Simulation summary

Formula; Symmetry; System; experimental value; Theory; Remark; Result
orthorhombic Sr2Si; Pnma; -1.5% biaxial strain in the (010) plane; -; GGA-PBE; -; "E_strained − E_unstrained 2.972 meV per atom; mean in-plane stress σ∥ (positive = tensile) -0.795 GPa"
In2AsSb; #21; [100] axis strained uniaxially by -1%; -; PET-OMat-S (machine-learned potential); -; "E_strained − E_unstrained 1.206 meV per atom; uniaxial normal stress (compression negative) -1.490 GPa"
NbTiSi4; #22; -; -; PET-OMat-S (machine-learned potential); -; incompressibility 157 GPa
Bi2Sc4SeTe8; #8; -; -; PBE+D3(BJ); -; directionally averaged hole effective mass (harmonic mean) 0.342 m₀
Pt2Pd2GeSi; #8; -; -; GGA-PBEsol; -; average DOS within approximately ±0.4 eV of the Fermi level 0.324 states/eV per atom
SnTi2S6; #164; -; -; rev-vdW-DF2; -; cell volume per atom 20 Å3/atom
MgZnSe2; Cm; -; -; r²SCAN; -; me* 0.18 m₀
BaSrNbPbO6; #47; -; -; r²SCAN; -; calculated VBM–CBM gap 0.0 eV
NaYGe2O6; #123; -; -; SevenNet-l3i5 (machine-learned potential); -; lowest optical phonon frequency at Γ (imaginary shown as negative) 58.03 cm-1
Mg2GeSiO6; #146; -; -; GGA-PBE; without LO-TO splitting; ω_max(Γ) 712 cm-1
VCo3Si8; #65; -; -; PET-OMat-S (machine-learned potential); doubtful: it relaxed to a cell whose proportions differ from the given one's by over 8%; incompressibility 150 GPa
elemental sodium (Na); #229; -; C44 = 4.2 GPa (bcc), Poisson's ratio = 0.34; AM05; -; "elastic modulus C44 6.98 GPa; Poisson's ratio (Voigt–Reuss–Hill average) 0.296"
Rb3Na2Br5; #139; -; -; r²SCAN; -; cell volume per atom 36 Å3/atom
LiCo2O4; #74; -; -; PET-OMat-S (machine-learned potential); "not the ground state; without LO-TO splitting"; ω_max(Γ) 560 cm-1
Mg2TlAlCl8; #65; -; -; GGA-PBEsol; -; calculated smallest valence-to-conduction band gap at the same k-point 3.725 eV
Zn3SeTe2; #119; -; -; DFT-LDA; -; incompressibility 59 GPa